{"compound": "slab model of the monoclinic ZrO2 (001) surface (P21/c, free-standing, 6 cation layers)", "system": "unpassivated slab, 2×1 in-plane supercell, 2 Y in place of Zr and 1 missing O per 54 Å², dopants in the second cation plane", "method": "PBEsol on r²SCAN+rVV10 geometries", "remark": "not checked against measurements; includes a lasting rearrangement of the host", "solution energy (taking up bixbyite Y2O3 and giving off monoclinic ZrO2) [eV per Y]": -0.084, "change on doping in the vacuum-level step (face near the dopants minus far face) [eV]": -0.51}